Simulation summary

Compound	Symmetry	Case	Theory	Remark	Formation energy [eV]
Pd₂AuZn₃	P4/mmm	neutral Pd_Au, vs. pure elements, 24 atoms/cell	HSE06 hybrid DFT	doubtful: it includes the strain energy of another functional's geometry	-1.03
Nb₁₁Mo	C2/m	neutral V_Nb (site 2 of 5), Mo-rich limit, 36-atom supercell	SevenNet-l3i5 (machine-learned potential)	-	2.74